Task: estimate the r2SCAN ΔSCF on r2SCAN+rVV10 geometries result for a surface Al atom (bonded to 3 O, and to Cl of the adsorbate; 0.2 Å above the adsorbate-free surface's top heavy atom; one of 2 alike) beside intact adsorbed Si2Cl6 on bare, unpassivated (0001) surface of the α polymorph of Al2O3 (coverage 0.73 per nm²) (remark: its lab check passed, but had no case like this; at best metastable, as a reacted form is lower).
Answer: XPS chemical shift of Al 2p3/2 from the substrate component 0.14 eV, initial-state term of ΔE_B(Al 2p3/2) relative to the substrate line -0.13 eV and screening component of the substrate-referenced aluminum 2p3/2 binding-energy shift 0.27 eV

Q: What does RPBE ΔSCF on r2SCAN+rVV10 geometries give for a surface Al atom (bonded to 6 Ni and 4 Al, and to O of the adsorbate; 0.1 Å above the adsorbate-free surface's top heavy atom; one of 2 alike) beside intact adsorbed Cr(CO)6 on clean NiAl(110) surface (coverage 1.08 per nm²) (remark: its lab check passed, but had no case like this; at best metastable, as a reacted form is lower)?
A: The XPS chemical shift of Al 2p3/2 from the substrate component is 0.56 eV.

Q: What does HSE06 ΔSCF on r2SCAN+rVV10 geometries give for an Al atom (bonded to F and 2 C, and to O of the surface) of intact adsorbed AlMe2F on (101)-oriented α-cristobalite SiO2 with a single-silanol surface concentration of 4.9 × 10¹⁴ cm⁻² (coverage 0.61 per nm²) (remark: not checked against measurements)?
A: The core-level Al 2p3/2 binding-energy shift (relative to Al bonded to F and 2 C in gaseous AlMe2F) is -1.18 eV.

Q: What does HSE06 ΔSCF on r2SCAN+rVV10 geometries give for an Al atom (bonded to 2 C and Cl, and to N of the surface) of intact adsorbed AlMe2Cl on (3NH2 + NH3)/AlN(0001) with one adsorbate on each top-layer Al (coverage 1.00 per nm²) (remark: not checked against measurements; the slab has an unscreened polarization field)?
A: The Al 2p3/2 binding energy shift relative to Al bonded to 2 C and Cl in gas-phase AlMe2Cl is -3.41 eV.

Q: What does PBEsol ΔSCF on r2SCAN+rVV10 geometries give for a surface Al atom (bonded to 6 Ru and 3 Al, and to F of the adsorbate; 0.1 Å above the adsorbate-free surface's top heavy atom) beside intact adsorbed TaF5 on clean RuAl(110) surface (coverage 1.00 per nm²) (remark: its lab check passed, but had no case like this)?
A: The XPS chemical shift of Al 2p3/2 from the substrate component is 0.72 eV.